We ran r²SCAN on BiKO2 (C2/c) and found that its bulk modulus is 33 GPa.